DFT results

Se4O9 (R-3)
functional: r2SCAN+D3(BJ)
average volume per atom: 12.6 Å³ per atom

BaCdPH (P63mc)
functional: PET-OMat-S+D3(BJ) (machine-learned potential)
remark: without LO-TO splitting
maximum zone-center phonon frequency (no LO-TO splitting): 1192 1/cm

Sr4YSc7O16 (Pm), at 2 GPa
functional: DFT-PBEsol
low-frequency dielectric constant: 19.5

Li2InGaSe4 (I-4)
functional: r2SCAN+D3(BJ)-ATM
average volume per atom: 24.4 Å³ per atom